First-principles data

hybrid DFT (HSE06) gives monoclinic Fe2Ga2Ge in #12 (remark: not the ground state) a magnetic moment per atom of 1.0 Bohr magnetons per atom.
hybrid DFT (HSE06) predicts that Rb2V2Br3Cl3 in Pm (remark: not the ground state) has a magnetic moment per atom of 0.6 Bohr magnetons per atom.